First-principles data

Na3Sc3NpSe8 [R-3m] by r2SCAN+rVV10 → CBM effective mass 4.40 m_e
Na3As-type Rb3Sb by r2SCAN+rVV10 → CBM effective mass 0.17 m_e
C18H15ClO4 [P21] by r2SCAN+rVV10 → CBM effective mass 14.00 m_e
orthorhombic Ag1 In1 S1 Te1 [I212121] by r2SCAN+rVV10 → CBM effective mass 0.11 m_e
monoclinic francium tungsten fluoride FrWF6 [C2/c] by r2SCAN+U → CBM effective mass 50.00 m_e
triclinic Au1 F6 Ge1 [P-1] by r2SCAN+rVV10 → CBM effective mass 44.00 m_e
monoclinic Cr1 O5 Sb1 [C2/c] by r2SCAN+U → CBM effective mass 4.30 m_e
triclinic C11H11N3O2S [P-1] by r2SCAN+rVV10 → CBM effective mass 4.60 m_e
tetragonal lithium bismuth oxide Li3BiO4 [P42/mnm] by r2SCAN meta-GGA → CBM effective mass 0.59 m_e
Rb2Ni(CO3)2 [R-3m] by r2SCAN+U → CBM effective mass 4.00 m_e
hexagonal C1 Li1 Na1 O3 [P-6] by r2SCAN meta-GGA → CBM effective mass 0.68 m_e
monoclinic magnesium vanadium tungsten oxide Mg2VWO6 [P21/c] by r2SCAN+U → CBM effective mass 3.50 m_e